DFT results

We ran MACE-MPA-0+D3(BJ) (machine-learned potential) on cubic Na3AsS4 in I-43m (with the lattice vectors of Na3PS4) and found that its longitudinal sound velocity vl (polycrystalline) is 4.352 km s⁻¹, its vt (polycrystal) is 2.156 km s⁻¹ and its Debye characteristic temperature from elastic data is 264.0 K.

When Ge in P43212 is calculated with GFN1-xTB (tight binding), the longitudinal sound velocity vl (polycrystalline) is 4.522 km s⁻¹, the vt (polycrystal) is 2.668 km s⁻¹ and the Debye characteristic temperature from elastic data is 312.3 K. In the lab, Ge (Fd-3m) shows a longitudinal speed of sound of 5400 m/s, a transverse speed of sound of 3.26 km/s and a Debye temperature of 362 K (value at 0 K).

When PtAu in R-3m is calculated with DFT (PBE), the longitudinal sound velocity vl (polycrystalline) is 3.591 km s⁻¹, the vt (polycrystal) is 1.517 km s⁻¹ and the Debye characteristic temperature from elastic data is 199.9 K.

We ran SevenNet-0 (machine-learned potential) on cubic MgZnIn4O8 in F-43m and found that its longitudinal sound velocity vl (polycrystalline) is 5.684 km s⁻¹, its vt (polycrystal) is 2.830 km s⁻¹ and its Debye characteristic temperature from elastic data is 399.3 K.

We ran DFT (PBEsol) on trigonal In3PAsSb in P3m1 (remark: doubtful: the k-mesh, or the interpolation on it, may be too coarse) and found that its longitudinal sound velocity vl (polycrystalline) is 3.877 km s⁻¹, its vt (polycrystal) is 1.992 km s⁻¹ and its Debye characteristic temperature from elastic data is 215.5 K.

When cubic CsGeI3 is calculated with CHGNet 0.3.0 (machine-learned potential), the longitudinal sound velocity vl (polycrystalline) is 2.386 km s⁻¹, the vt (polycrystal) is 0.954 km s⁻¹ and the Debye characteristic temperature from elastic data is 91.39 K.

We ran DFT (PBEsol) on zinc blende GaAs in F-43m and found that its longitudinal sound velocity vl (polycrystalline) is 4.920 km s⁻¹, its vt (polycrystal) is 2.828 km s⁻¹ and its Debye characteristic temperature from elastic data is 328.6 K. Experiment gives GaAs (F-43m) a longitudinal speed of sound of 5.24 km/s, a transverse speed of sound of 3.35 km/s (single crystal, 300 K, piezoelectrically active shear mode) and a Debye temperature of 362 K (273.2 K, calorimetric).

When δ-TaN is calculated with PET-MAD-S 1.6 (machine-learned potential), the longitudinal sound velocity vl (polycrystalline) is 4.923 km s⁻¹, the vt (polycrystal) is 1.967 km s⁻¹ and the Debye characteristic temperature from elastic data is 301.9 K.

When cubic LaAg in Pm-3m is calculated with PET-OMat-S (machine-learned potential), the longitudinal sound velocity vl (polycrystalline) is 3.178 km s⁻¹, the vt (polycrystal) is 1.619 km s⁻¹ and the Debye characteristic temperature from elastic data is 177.5 K. When LaAg (Pm-3m) is measured, the Debye temperature is 125 K (cubic, calorimetric).

We ran MACE-MPA-0 (machine-learned potential) on cubic SrTaO3 in Pm-3m (with the lattice vectors of BaTaO3) and found that its longitudinal sound velocity vl (polycrystalline) is 5.383 km s⁻¹, its vt (polycrystal) is 2.804 km s⁻¹ and its Debye characteristic temperature from elastic data is 386.3 K.

When Cd4SnSiO8 in F-43m is calculated with MACE-MPA-0 (machine-learned potential), the longitudinal sound velocity vl (polycrystalline) is 5.135 km s⁻¹, the vt (polycrystal) is 2.327 km s⁻¹ and the Debye characteristic temperature from elastic data is 329.9 K.

We ran MACE-MPA-0 (machine-learned potential) on cubic Sr2WReO6 in Fm-3m and found that its longitudinal sound velocity vl (polycrystalline) is 5.324 km s⁻¹, its vt (polycrystal) is 2.648 km s⁻¹ and its Debye characteristic temperature from elastic data is 371.8 K.